Calculated properties

Task: estimate the DFT-r2SCAN result for S4SiTe4V4 (space group No. 216).
Answer: energy separation to the next valence band of the same spin 0.02 eV

Q: What does r2SCAN+rVV10 give for Pu2Br2Cl3 (space group C2/m)?
A: The E_above_hull is 0.0 meV atom⁻¹, the cohesive energy (E_coh) is 4.33 eV atom⁻¹, the density is 7.06 g/cm³ and the ΔEf with SOC is -2.225 eV atom⁻¹.

Q: What does DFT-r2SCAN give for CaY2In3 (space group P4/mmm)?
A: The unscreened Drude ħω_p is 3.93 eV, the lowest plasmon excitation energy is 12.16 eV, the Q_LSP (−ε′/ε″) at 633 nm is 0.02, the solar absorptance of an opaque sample is 40 %, the luminous transmittance T_lum for a 10 nm thin film is 17 % and the hyperbolic bandwidth is 0.00 eV.

Task: estimate the r2SCAN+rVV10 shifted to the HSE06 gap result for Mo2RuTe4 (space group No. 1).
Answer: calculated blueshift of the absorption onset from the bandgap 0.17 eV, photon energy at which the direct absorption coefficient reaches 10 μm⁻¹ 0.93 eV, direct-transition absorption coefficient α(589 nm) 34 per μm and theoretical maximum power conversion efficiency of a 0.5 μm thick solar cell from direct absorption 14.9 %

Task: estimate the DFT-r2SCAN result for HfO3Rb2 (space group No. 63).
Answer: average Bader volume of Rb 25.4 Å^3, average Bader volume of Hf 11.5 Å^3 and average Bader volume of O 17.8 Å^3

Task: estimate the DFT-r2SCAN result for ScV6Ga6 (space group Immm).
Answer: E_form -0.28 eV atom⁻¹

Task: estimate the r2SCAN+U result for Br8PuRb2Sr (space group No. 2).
Answer: absolute difference between majority- and minority-spin VBM energies 0.03 eV and conduction band edge splitting ΔEc between spin channels 1.22 eV

Q: What does DFT-r2SCAN give for Ag15GaIn4 (space group No. 123)?
A: The Re εr at 633 nm wavelength is -21 and the imaginary part of the dielectric function at 633 nm is 7.6.

Q: What does DFT-r2SCAN give for Ba2MgAu3Ge4 (space group P-4m2)?
A: The bulk modulus B is 69 GPa.

Task: estimate the r2SCAN+rVV10 result for Cs2Li2USe4 (space group C2/m).
Answer: abs(CQ) for Li 0.043 MHz and maximum lithium nuclear quadrupole resonance (NQR) frequency 0.024 MHz

Q: What does r2SCAN+U give for O8V3Zn2 (space group No. 12)?
A: The energy separation to the next valence band of the same spin is 0.00 eV.

Q: What does DFT-r2SCAN give for Ti6Sb2S (space group P-62m)?
A: The E_form is -0.74 eV atom⁻¹.

Q: What does DFT-HSE06 give for KZnBe3F9 (space group P-6c2)?
A: The calculated smallest direct band-gap energy Eg,dir is 8.82 eV and the calculated band gap in the presence of spin-orbit coupling is 8.78 eV.

Q: What does DFT-HSE06 give for BaFeP2Ru (space group No. 119)?
A: The calculated VBM–CBM gap is 0.00 eV.

Q: What does DFT-HSE06 give for VSbO2Cl (space group P21/m)?
A: The calculated smallest direct band-gap energy Eg,dir is 2.42 eV and the calculated band gap in the presence of spin-orbit coupling is 2.17 eV.

Task: estimate the DFT-r2SCAN result for Au8CuZn2 (space group No. 12).
Answer: density of electronic states at εF 0.26 per eV per atom

Task: estimate the r2SCAN+rVV10 shifted to the HSE06 gap result for Cd3PCl3 (space group P-3m1).
Answer: photon energy at which the direct absorption coefficient reaches 1 μm⁻¹ 3.17 eV, calculated blueshift of the absorption onset from the bandgap 0.25 eV, photon energy at which the direct absorption coefficient reaches 10 μm⁻¹ 4.22 eV, direct-transition absorption coefficient α(589 nm) 0.00 per μm and theoretical maximum power conversion efficiency of a 0.5 μm thick solar cell from direct absorption 2.8 %

Task: estimate the r2SCAN+rVV10 result for CsMo6Te7 (space group No. 148).
Answer: average Bader volume of Cs 38.3 Å^3, average Bader volume of Mo 15.3 Å^3 and average Bader volume of Te 37.1 Å^3

Task: estimate the DFT-r2SCAN result for Ag2O4PRb (space group No. 121).
Answer: nearest-neighbour P–O distance 1.55 Å, nearest-neighbour Ag–O distance 2.36 Å and nearest-neighbour Rb–O distance 2.94 Å

Q: What does r2SCAN+rVV10 give for BaRbSe4V (space group No. 11)?
A: The average volume per atom is 31.2 A^3/atom.

Q: What does DFT-r2SCAN give for Cr2Ir3Ru3 (space group No. 6)?
A: The magnitude of the spin contribution to the chromium magnetic moment in the presence of SOC is 2.31 μB, the magnitude of the spin contribution to the ruthenium magnetic moment in the presence of SOC is 0.72 μB, the magnitude of the spin contribution to the iridium magnetic moment in the presence of SOC is 0.33 μB and the net spin moment with SOC is 1.63 μB per formula unit.

Task: estimate the DFT-r2SCAN result for NaMg2IO6 (space group Pnnm).
Answer: energy separation between the two highest valence bands 0.03 eV

Q: What does DFT-r2SCAN give for CaNb3Se6 (space group P63/mcm)?
A: The unscreened Drude ħω_p is 2.01 eV, the lowest principal unscreened plasma frequency is 1.16 eV, the lowest plasmon excitation energy is 0.68 eV, the transparency window width above the plasmon energy is 1.02 eV, the solar absorptance of an opaque sample is 68 % and the luminous transmittance T_lum for a 10 nm thin film is 34 %.

Task: estimate the DFT-r2SCAN result for Ga5La3O14Pd (space group No. 150).
Answer: E_form -2.46 eV atom⁻¹